compound & system & theory & remark & ΔE per added surface charge pair vs. the bare slab (HF consumed, H₂O released, ΔE < 0 is favorable) [eV] \\
\hline
free-standing (101) slab of polar orthorhombic (Pca21) ZrO₂ with 8 cation layers & c-axis polarization, per 37 Å² cell: 1 extra F⁻ on the positive side, 1 F in place of O on the negative side & r2SCAN on r2SCAN+rVV10 geometries & not checked against measurements; the bare film is only metastable & -4.209 \\